Calculated properties

[PBEsol on HSE06 geometries] BN (F4̄3m), B self-interstitial (Bᵢ), charge 0, spin 1/2, about C2v symmetry, nucleus: B with 3 N at 1.54 to 1.57 Å and 1 B at 1.55 Å, 2.33 Å from the atom with the most spin, mean of 2 alike: a_iso(¹¹B) = 81.6 MHz, b(¹¹B) (A∥ = a + 2b) = 15.4 MHz, e²qQ/h for ¹¹B = -1.66 MHz, spin-up minus spin-down electron count in the atom's Voronoi cell = 0.131 electrons